First-principles data

MnCoB in Ima2 was studied in r2SCAN+rVV10 (remark: doubtful: the cell and its end members may not have kept one structure), where its E$_{mix}$ (ref. Mn$_{2}$B and Co$_{2}$B, both I4/mcm) equals -128.0 meV/atom.